stannite Cu2CdGeSe4 in I-42m, -3.6% biaxial strain in the (001) plane by DFT-LDA => V/N 21.5 Å³/atom
Ba₂SrPbPt₂O₆ in Cm, biaxial ε∥ = -0.8%, (010) plane by HSE06 hybrid DFT => a 13.55 Å, b 4.019 Å, c lattice constant 7.492 Å, calculated density 8.944 g/cm³, average nearest-neighbor distance 2.197 Å, d_min(O–first shell) 2.020 Å
CoMoF6 in R-3 by GGA-PBEsol (remark: not the ground state) => Hill shear modulus 19.19 GPa, VRH-averaged elastic modulus E 46.43 GPa, single-crystal elastic constant C11 47.70 GPa, single-crystal elastic constant C12 2.30 GPa, single-crystal elastic constant C13 25.11 GPa, single-crystal elastic constant C33 55.12 GPa
FePd in I41/amd, +1% biaxial strain in the (001) plane, other dimensions held by r2SCAN meta-GGA => near-Fermi-level density of states (DOS, window half-width ≈ 0.2 eV) 0.920 states/eV per atom, average band velocity magnitude at EF 3.107 10⁵ m/s, spin polarisation in the vicinity of the Fermi level -72.56 %, max. atomic spin moment ms 3.299 μ_B, energy relative to the unstrained structure 3.264 meV atom⁻¹, average in-plane stress (σxx + σyy)/2 (tensile > 0) 3.654 GPa [experimental value: unstrained FePd (CuAuI type, P4/mmm): ordered moment 2.85 μB (for Fe)]
Mg2CdZn2O5 in R3m by MACE-MPA-0 (machine-learned potential) => ΔEf -1.92 eV/atom
Ta3MoGe2C2 in P3m1 by HSE06 hybrid DFT => V/N 13.8 Å³/atom
Cu₂NiSn in P4/mmm by MACE-MPA-0 (machine-learned potential) => single-crystal elastic constant C44 54.66 GPa, ν (Hill average) 0.337, polycrystalline P-wave velocity 4.546 km s⁻¹, polycrystalline shear wave velocity 2.253 km s⁻¹, Debye temperature from elastic constants 313.4 K
Cu₃AsS₄ in P4̄3m by r²SCAN+D4 => near-Fermi-level density of states (DOS, window half-width ≈ 0.4 eV) 0.325 states/eV per atom